First-principles data

[r2SCAN meta-GGA] amorphous In-Ga-Zn oxide (In:Ga:Zn = 1:3:2), O atom (bonded to 3 In and 1 Zn; 3.20 Å from the defect) at an O vacancy (charge 0; the missing O was bonded to 1 In and 2 Ga; nearest metals Ga at 1.5 Å, Ga at 1.6 Å, In at 2.7 Å, Zn at 3.3 Å and In at 3.5 Å) (remark: not checked against measurements; a learned potential made the glass; with the core hole its sign may differ): initial-state O 1s binding-energy shift (relative to its element's mean in the defect-free film) = -0.04 eV, initial-state O 1s binding-energy shift (relative to the same atom without the defect) = 0.07 eV
[ωB97X-D3(BJ)] gaseous GeMe2(NH2)⁺, singlet, cation of: amidodimethylgermanium: Hirshfeld charge on the Ge atom = 0.70 e, Hirshfeld charge on each methyl ligand = 0.11 e, Hirshfeld charge on the amido ligand = 0.09 e
[r2SCAN meta-GGA] amorphous mixed oxide of indium, gallium and zinc in the atomic proportions 1:3:6, Ga atom (bonded to 4 O at 1.80 to 1.89 Å) (the lower in coupling of 2 such), quenched sample no. 2, free of defects (remark: such values missed their lab check; a learned potential made the glass): quadrupole coupling C_Q of ⁷¹Ga = -9.8 MHz, field-gradient asymmetry η = 0.41
[r2SCAN with semicore states] amorphous mixed oxide of indium, gallium and zinc in the atomic proportions 1:4:1, O atom (bonded to 2 Ga and 1 Zn at 1.83 to 1.90 Å), quenched sample no. 1, free of defects (remark: such values missed their lab check; a learned potential made the glass; the sign means little, as η is near 1): quadrupole coupling C_Q of ¹⁷O = -4.86 MHz
[HSE06 ΔSCF on r2SCAN geometries] alpha-quartz SiO2 [P3221], Mg on Si's site next to a vacancy of O, charge -2, atom: Mg with 3 O at 1.90 Å, part of the defect (remark: such values missed their lab check, which had only other elements; the frozen core may make Mg's shifts 10 to 20% too large): core-level Mg 2p binding-energy shift (relative to Mg on Si's site at charge -2) = 0.26 eV
[PBE0-D3(BJ)//ωB97X-D3(BJ)] gas-phase dissociative electron attachment e⁻ + SiMe3F → SiMe3⁻ + F (remark: not checked against measurements): thermochemical threshold energy at 0 K = 5.89 eV
[PBEsol on r2SCAN geometries] Al₃Sc [Pm3̄m], Ga diffusion by exchange with a vacancy, substitutional on the Al site, paired with V_Al (remark: not checked against measurements): solute-vacancy binding energy (positive if they attract) = 0.08 eV
[r2SCAN+rVV10] wurtzite Al₀.₇₅Sc₀.₂₅N doped with Hf (12.5% of cation sites), charge-compensated by cation vacancies (4.17% of cation sites), fully relaxed Al₂₈Sc₁₂Hf₆N₄₈ supercell, one special quasi-random structure: effective coordination number of Al = 4.0, mean bond length of Al = 1.905 Å, effective coordination number of Hf = 4.4, mean bond length of Hf = 2.087 Å, effective coordination number of Sc = 4.1, mean bond length of Sc = 2.096 Å
[r2SCAN meta-GGA] O₂ interstitial in amorphous In₂O₃, cavity-adjacent site, triplet η¹-O₂ on In when q = 0, r(In–O) = 2.50 Å, terminal O not metal-coordinated (remark: a learned potential made the glass; not checked against measurements, and a related check on crystals missed; one site in one model; in a larger cell the conduction band may take its electrons; includes a lasting rearrangement of the glass): effective correlation energy U = 1.06 eV
[r2SCAN meta-GGA] oxygen vacancy in amorphous In–Ga–O (In:Ga = 1:2), mean value over samples (remark: a learned potential made the glass; not checked against measurements): long-range migration barrier from the deepest site (charge +2) = 1.40 eV
[LAK on r2SCAN geometries] a-In-Zn-O (cation ratio In:Zn = 1:2), Zn atom (neighbours O at 1.89, 1.93 and 1.97 Å; nearest metal Zn at 2.81 Å; 2.72 Å from the defect) at an O vacancy (charge +2; the missing O was bonded to 1 In and 3 Zn; nearest metals Zn at 2.0 Å, Zn at 2.2 Å, In at 2.4 Å, Zn at 2.7 Å and Zn at 3.3 Å) (remark: such values missed their lab check; a learned potential made the glass; includes a lasting rearrangement of the glass): quadrupole coupling C_Q of ⁶⁷Zn = 48.9 MHz, field-gradient asymmetry η = 0.50
[PBE0-D3(BJ)//ωB97X-D3(BJ)] the gas-phase dissociation InCl(OtBu) → InCl + OtBu (remark: not checked against measurements): bond dissociation energy at 0 K = 1.12 eV
[harmonic transition-state theory on rev-vdW-DF2] NbCl₅* + Si* → NbCl₄* + SiCl* on Si-terminated NbSi₂(101̄2) (remark: this method missed its lab check on barriers; the saddle has no imaginary mode on a rigid slab): log10 of the forward rate constant in s⁻¹ (200 °C, per site at unit coverages) = 0.7, log10 of the forward rate constant in s⁻¹ (300 °C, per site at unit coverages) = 2.7, log10 of the forward rate constant in s⁻¹ (400 °C, per site at unit coverages) = 4.1, log10 of the backward rate constant in s⁻¹ (300 °C, per site at unit coverages) = -3.1
[HSE06 hybrid DFT] amorphous InGaZnO₄, O vacancy (charge +1; the missing O was bonded to 1 In, 1 Ga and 2 Zn; nearest metals Ga at 1.9 Å, Zn at 2.3 Å, In at 2.4 Å, Zn at 2.4 Å and In at 3.6 Å) (remark: not checked against measurements; a learned potential made the glass; it may ionize in a larger cell): energy relative to the mean of the two neighbouring charge states (positive if this form is never stable) = 0.30 eV
[one-shot HSE06 on r2SCAN+rVV10 orbitals and geometries] freestanding (110)-oriented cubic Fm-3m HfO₂ thin film with a thickness of 8 cation layers, double-sided H₂O adsorption, 2 per side per 36 Å² cell (remark: not checked against measurements; the film left that phase as it relaxed, and what it became depends on the search; sensitive to the arrangement of H; the k-mesh can miss a band edge): ionisation energy (mean of both faces) = 6.58 eV, electron affinity (mean of both faces) = 0.76 eV, calculated band gap (counting any surface states) = 5.8 eV
[B2GP-PLYP-D3(BJ)//ωB97X-D3(BJ)] gaseous Cu(OH)(Me-amd)⁺, triplet, cation of: (N,N'-dimethylacetamidinato)(hydroxo)copper (remark: the singlet is spin-contaminated, so the true gap is probably about twice this; a ground state's spin is unsure): electronic energy of the singlet relative to the triplet = 0.10 eV